| Crystal | Symmetry | Method | Result |
|---|---|---|---|
| RbPb₂PuBr₈ (rubidium lead plutonium bromide) | P2/m, monoclinic | r2SCAN+U | average Bader charge of Rb 0.85 e; average Bader charge of Pb 1.25 e; average Bader charge of Pu 1.96 e; average Bader charge of Br -0.66 e |
| CaIr2Al3 | Cmcm | r2SCAN | average Bader charge of Ca 1.40 e; average Bader charge of Ir -3.27 e; average Bader charge of Al 1.71 e |
| Y₃VCo₈ intermetallic | R3m, rhombohedral | r2SCAN | average Bader charge of Y 1.53 e; average Bader charge of V 0.66 e; average Bader charge of Co -0.66 e |
| CsAsTeO₆ | P312, trigonal | r2SCAN | average Bader charge of Cs 0.92 e; average Bader charge of As 2.84 e; average Bader charge of Te 3.39 e; average Bader charge of O -1.19 e |
| LiSrIn₂Cl₅ (lithium strontium indium chloride) | Cmc2₁, orthorhombic | r2SCAN+rVV10 | average Bader charge of Li 0.90 e; average Bader charge of Sr 1.62 e; average Bader charge of In 0.80 e; average Bader charge of Cl -0.82 e |
| LiBi(BO₃)₂ | R3̄, rhombohedral | r2SCAN | average Bader charge of Li 0.92 e; average Bader charge of Bi 2.68 e; average Bader charge of B 2.42 e; average Bader charge of O -1.41 e |
| Sc₂MnRh₉ intermetallic | P4/mmm, tetragonal | r2SCAN | average Bader charge of Sc 1.61 e; average Bader charge of Mn 0.94 e; average Bader charge of Rh -0.46 e |
| Pd₈Pt₂Te (palladium platinum telluride) | C2/m, monoclinic | r2SCAN | average Bader charge of Pd -0.01 e; average Bader charge of Pt -0.19 e; average Bader charge of Te 0.45 e |
| AuSbI4 | C2/c | r2SCAN+rVV10 | average Bader charge of Au 0.00 e; average Bader charge of Sb 1.03 e; average Bader charge of I -0.26 e |
| Sr3Mg2Au4Ga2 | P-3m1 | r2SCAN | average Bader charge of Sr 1.41 e; average Bader charge of Mg 1.44 e; average Bader charge of Au -1.73 e; average Bader charge of Ga -0.10 e |
| Y₂IrZn₁₆ intermetallic | R3m, rhombohedral | r2SCAN | average Bader charge of Y 1.66 e; average Bader charge of Ir -1.23 e; average Bader charge of Zn -0.13 e |
| Ca₅P₈ (calcium phosphide) | C2/m, monoclinic | r2SCAN | average Bader charge of Ca 1.46 e; average Bader charge of P -0.91 e |
| CaEuAu₂In₄ intermetallic | Amm2, orthorhombic | r2SCAN | average Bader charge of Ca 1.40 e; average Bader charge of Eu 1.30 e; average Bader charge of Au -1.34 e; average Bader charge of In -0.01 e |
| NaRaTiNbO₆ | F4̄3m, cubic | r2SCAN | average Bader charge of Na 0.91 e; average Bader charge of Ra 1.62 e; average Bader charge of Ti 2.36 e; average Bader charge of Nb 2.83 e; average Bader charge of O -1.29 e |
| Ta₂Mn₃Ir intermetallic | R3̄m, rhombohedral | r2SCAN | average Bader charge of Ta 0.91 e; average Bader charge of Mn 0.06 e; average Bader charge of Ir -2.00 e |
| C₁₉H₁₆ClNO₃ | P2₁, monoclinic | r2SCAN+rVV10 | average Bader charge of C 0.06 e; average Bader charge of H 0.06 e; average Bader charge of O -0.73 e; average Bader charge of N 0.34 e; average Bader charge of Cl -0.26 e |
| SrCa₃Au intermetallic | P2₁/m, monoclinic | r2SCAN | average Bader charge of Sr 0.95 e; average Bader charge of Ca 0.70 e; average Bader charge of Au -3.06 e |
| LiLaTh₂N₄ (lithium lanthanum thorium nitride) | Cmcm, orthorhombic | r2SCAN | average Bader charge of Li 0.84 e; average Bader charge of La 1.88 e; average Bader charge of Th 2.35 e; average Bader charge of N -1.85 e |
| C23H29O4P | P1 | r2SCAN+rVV10 | average Bader charge of C 0.02 e; average Bader charge of H 0.05 e; average Bader charge of P 3.45 e; average Bader charge of O -1.32 e |
| MgCu₆Zn₅ intermetallic | Cmmm, orthorhombic | r2SCAN | average Bader charge of Mg 1.59 e; average Bader charge of Cu -0.34 e; average Bader charge of Zn 0.10 e |
| Ag₃RuF₆ (silver ruthenium fluoride) | P2₁/c, monoclinic | r2SCAN | average Bader charge of Ag 0.80 e; average Bader charge of Ru 1.77 e; average Bader charge of F -0.70 e |
| C₉H₁₈N₄O₆ | P1, triclinic | r2SCAN+rVV10 | average Bader charge of C 0.85 e; average Bader charge of H 0.29 e; average Bader charge of O -1.27 e; average Bader charge of N -1.29 e |
| RbNaTlSb | R3m | r2SCAN+rVV10 | average Bader charge of Rb 0.73 e; average Bader charge of Na 0.78 e; average Bader charge of Tl -0.12 e; average Bader charge of Sb -1.40 e |
| Y6Ge2SbS3 | C2/m | r2SCAN | average Bader charge of Y 1.77 e; average Bader charge of Ge -2.08 e; average Bader charge of Sb -1.76 e; average Bader charge of S -1.56 e |
| Zr3B4 | Immm | r2SCAN | average Bader charge of Zr 1.41 e; average Bader charge of B -1.06 e |
| RbFe(SO₄)₂ | C2/m, monoclinic | r2SCAN+U | average Bader charge of Rb 0.92 e; average Bader charge of Fe 2.08 e; average Bader charge of S 4.11 e; average Bader charge of O -1.40 e |
| CaPd₂Sb₂ (calcium palladium antimonide) | P4/nmm, tetragonal | r2SCAN | average Bader charge of Ca 1.47 e; average Bader charge of Pd -0.69 e; average Bader charge of Sb -0.04 e |
| K4Np3PuS8 | R-3m | r2SCAN+rVV10 | average Bader charge of K 0.80 e; average Bader charge of Np 1.88 e; average Bader charge of Pu 1.80 e; average Bader charge of S -1.33 e |
| C₁₂H₁₄I₆N₂ | P1̄, triclinic | r2SCAN+rVV10 | average Bader charge of C 0.22 e; average Bader charge of H 0.11 e; average Bader charge of N -1.35 e; average Bader charge of I -0.24 e |
| C₆H₆O₂S | P2₁/c, monoclinic | r2SCAN+rVV10 | average Bader charge of C 0.23 e; average Bader charge of H 0.17 e; average Bader charge of O -1.19 e; average Bader charge of S -0.06 e |
| NiF₂ (nickel fluoride) | Pbcn, orthorhombic | r2SCAN+U | average Bader charge of Ni 1.51 e; average Bader charge of F -0.75 e |
| CePdSb (cerium palladium antimonide) | P6₃/mmc, hexagonal | r2SCAN | average Bader charge of Ce 1.59 e; average Bader charge of Pd -0.83 e; average Bader charge of Sb -0.76 e |